Calculated properties

compound  symmetry  functional  formation energy [eV atom⁻¹]
Fe2CoGe  F-43m  SevenNet-0 (machine-learned potential)  -0.19